DFT results

crystal, symmetry, case, theory, result, experiment
full-Heusler Ru2TiGe, -, temperature: 900, scattering in proportion to the density of states in r2SCAN with spin-orbit coupling, "Seebeck coefficient without doping at 900 K, with scattering in proportion to the density of states 117 μV/K", -
Na3MoCl6, P63/mcm, -, r2SCAN+rVV10, largest atomic moment 2.06 μB; magnetisation 0.00 T; lead of parallel spins over the best other order -2 meV per magnetic atom, -
Li4SrBi2, R-3m, -, r²SCAN, formation energy -0.80 eV per atom, -
TiNb2O3, "Imma, no. 74", -, r2SCAN+U, formation energy -2.40 eV per atom, -
Na2Ca3Sb4, "P-1, no. 2", -, r2SCAN+rVV10, density 4.07 g/cm³; energy above competing phases 9 meV/atom; cohesive energy 3.13 eV/atom, -
cubic sodium tetraselenoantimonate, -, -, r2SCAN+rVV10, calculated band gap 1.36 eV, -
In5P3S3, "Pmm2, no. 25", -, HSE06, calculated band gap 1.73 eV, -
Cs6AuBiF2, "Fm-3m, no. 225", -, r²SCAN, bulk modulus 15 GPa, -
perovskite PbRuO3, Pnma, -, r²SCAN, magnetic moment 0.40 μB per atom, -
K2TiS3, "Cmc21, no. 36", -, GGA-PBE, volume 27.3 Å³ per atom, -
Li2AgB2, "P-6m2, no. 187", -, r²SCAN, formation energy -0.17 eV per atom, -
Ba3FeOsO7, "I4mm, no. 107", -, HSE06, band gap by HSE06 1.67 eV, -
ScTaC2, R-3m, -, r²SCAN, density 8.87 g/cm³; cohesive energy 7.63 eV/atom; states at Fermi level 0.12 per eV per atom, -
Mg(OH)2·H2O, "P21, no. 4", -, r2SCAN+D3, volume 6.8 Å³ per atom, -
LuS2, "P21/c, no. 14", -, GGA-PBE, calculated band gap 0.44 eV, -
ThGeOTe2, "R-3m, no. 166", -, r2SCAN+rVV10, magnetic moment 0.00 μB per atom, -
Ba13Ir2Cd4, Immm, -, r²SCAN, formation energy -0.15 eV per atom, -
CaO2H2, "Pnma, no. 62", -, GGA-PBE, calculated band gap 4.28 eV, -
lanthanum diarsenide (LaAs2), "C2/m, no. 12", -, r²SCAN, density 6.35 g/cm³; energy above competing phases 39 meV/atom; cohesive energy 4.42 eV/atom; states at Fermi level 0.22 per eV per atom, "LaAs2 (high-temperature LaAs2 type (above 750 C), C2/c): density = 6.389 g/cm³ (B2/b setting, gamma = 135.16 deg, X-ray diffraction)"
potassium calcium trifluoride (KCaF3), "R-3c, no. 167", -, r2SCAN0, formation energy -3.77 eV per atom, -
Gd6C3Cl5, C2/m, -, GGA-PBE, formation energy -1.41 eV per atom, -
LaTiAsO, "P4/nmm, no. 129", -, r²SCAN, calculated band gap 0.00 eV, -
AlV2S4, "I41/amd, no. 141", -, r²SCAN, largest atomic moment 1.96 μB; magnetisation 0.00 T; lead of parallel spins over the best other order -77.2 meV per magnetic atom, -
Li2BaSiSe4, "Ama2, no. 40", -, an optimally tuned hybrid (PBE-based), tuned share of exact exchange at short range 39.1 %; spread of the Wannier function that it's tuned on 2.36 Å², -
SrYb3O4, "Pm-3m, no. 221", -, r²SCAN, volume 14.5 Å³ per atom, -
Hf3TeSe6, "P21/m, no. 11", -, HSE06, calculated band gap 0.75 eV, -
TcMnAl2, "Fm-3m, no. 225", -, r²SCAN, formation energy -0.42 eV per atom, -
Fr2CdSnTe4, "I-42m, no. 121", -, HSE06, calculated least direct gap 2.14 eV, -
Ca3SiH2, Cmcm, -, r2SCAN+rVV10, density 2.08 g/cm³; energy above competing phases 27 meV/atom; cohesive energy 3.29 eV/atom, -
MnV2O5, Cmcm, -, GGA-PBE, density 3.69 g/cm³; energy above competing phases 24 meV/atom; cohesive energy 5.91 eV/atom, -
Y7Te8I5, "Cm, no. 8", -, HSE06, calculated least direct gap 1.39 eV, -
manganese(III) arsenate (MnAsO4), "P21/c, no. 14", -, r²SCAN, calculated band gap 0.86 eV, -